First-principles data

Q: What does r²SCAN give for a V_N carrying 2 extra H atoms near the SiO2 interface with the polar faces of GaN (at a depth of 1.3 Å in GaN, measured from interface 1 between its Ga face (0001) and SiO2) (remark: one site in one model; the defect moves or rebonds away from this site; includes a wider rearrangement of the stack; an unsure charge correction; the passivant doesn't stay bonded at the defect; its depth differs with its charge; not checked against measurements)?
A: The binding energy (positive if bound) relative to 2 separate atoms of interstitial H 4.8 Å into the GaN (Fermi level at the VBM of GaN) is 0.64 eV.